First-principles data

The (100) surface of SrMnNiAs2 (I-4m2) (6.0 Å film) was studied in PBEsol, where its density of states within about 0.2 eV of the Fermi level equals 0.609 states/eV per atom, its spin polarisation near the Fermi level equals -15.90 % and its largest spin moment on one atom equals 2.987 μB.
Within HSE12, the (11-20) surface of Na4AgI5 (R-3m) (8.9 Å film) (remark: doubtful: it includes the strain energy of another functional's geometry) is found to have a surface energy of 0.17 J/m².
Within HISS+SOC, a (110)-oriented Cd1 N2 Si1 surface (I-42d, no. 122) (d_slab = 10.1 Å) is found to have a calculated band gap of 3.32 eV.
Within PBEsol, an I dopant on a Br site (IBr) (site 2 of 3) in Br6 K2 Te1 (P21/c, no. 14) (on 1 of 24 sublattice sites) is found to have a substitution energy of 0.36 eV.
A neutral Hf antisite on the Zn site (HfZn) in Hf1 Rh1 Sc1 Zn1 (F-43m, no. 216) (simulation box of 32 atoms) was studied in HSE06, where its density of states within about 0.4 eV of the Fermi level equals 0.550 states/eV per atom.
Within PBEsol, a (11-20)-oriented Ba1 Ni3 surface (R-3m, no. 166) (d_slab = 8.1 Å) is found to have a work function of 3.21 eV.
Within LDA, Li substituting for Zn in Sr2MgZn (P4/mmm) (10% Li) is found to have a density of states within about 0.4 eV of the Fermi level of 0.815 states/eV per atom.
Within PET-OMat-S (machine-learned potential), the (100) surface of Si3C2Ge (Pmn21) (9.3 Å film) is found to have a surface energy of 1.37 J/m².